PBE gives ordered SrTe0.25Se0.75 [No. 221] a compression modulus of 39 GPa.
PBE+D3(BJ) gives W2MoReS8 [Pm] a theoretical bandgap of 0.00 eV.
PBEsol predicts that Y on the Cd site in wurtzite CdO (doped at 1 in 18, biaxially strained by -1% in the (0001) plane) has a theoretical energy gap between occupied and unoccupied states of 0.000 eV.
PBEsol predicts that RuPtCoAl3 [No. 99] has a cell parameter a of 2.987 Å and a unit-cell parameter c of 8.681 Å.
PBEsol predicts that BaMg2Pb2 [P4/nmm] has a formation energy from the elements of -0.42 eV atom⁻¹.
PBE predicts that the (11-20) face of GaAlO3 [No. 148] (slab thickness = 7.4 Å) has an E_surf of 1.52 J m-2.
PET-OMAD-S+D3(BJ) (machine-learned potential) gives ordered Ga0.8Al0.2Sb [No. 160] a formation energy from the elements of -0.06 eV atom⁻¹.
LDA gives the (001) face of rock-salt PbSe (slab thickness = 9.2 Å) (remark: doubtful: it includes the strain energy of another functional's geometry) an E_surf of 0.38 J m-2.
HSE06@PBE gives Ga4SeS3 [Imm2] a theoretical maximum gap around the Fermi energy of 2.100 eV and a theoretical energy gap between occupied and unoccupied states of 2.100 eV.
optB86b-vdW gives a (110) slab of YAuPb (with a thickness of about 10 Å) a N(E) within ~0.2 eV of E_F of 0.511 states/eV per atom.
PBEsol gives the (0001) face of D019 WIr3 (slab thickness = 6.6 Å) an electron work function of 5.50 eV.
LDA gives a (100) slab of HfTi2 (slab thickness ca. 7 Å, Miller indices {111} referred to the underlying cubic lattice) a N(E) within ~0.2 eV of E_F of 1.754 states/eV per atom.